Q: What does r2SCAN meta-GGA give for trigonal IrRhPt2 (P3m1, trigonal) (at the lattice parameters of IrRhAl2)?
A: The DOS within ~0.2 eV of EF is 1.387 states/eV per atom, the ⟨vF⟩ is 3.350 10⁵ m/s, the isotropically averaged Drude plasma energy is 6.272 eV, the Drude plasma frequency for light polarized in the basal plane is 6.635 eV, the free-carrier plasma energy in the c direction is 5.474 eV and the orientation-averaged ρλ product is 5.526 10⁻¹⁶ Ω m².